compound; symmetry; case; theory; remark; result
HfMoS2Te2; P-6m2; -; r²SCAN+rVV10; without LO-TO splitting; highest optical phonon frequency at Γ 377 1/cm
FrCsAt2; P4/mmm; ε_biax = +1.6% in the (001) plane; optB86b-vdW; -; "E_strained − E_unstrained 1.979 meV atom⁻¹; ⟨σ∥⟩ (tension positive) 0.394 GPa"
D019 WCo3; P63/mmc; -3% uniaxial strain along [0001]; BEEF-vdW; -; magnetic moment 0.2 μ_B/atom
CO2; C2; ε_biax = -1% in the (001) plane; r²SCAN+D3(BJ); -; theoretical min. direct gap 8.652 eV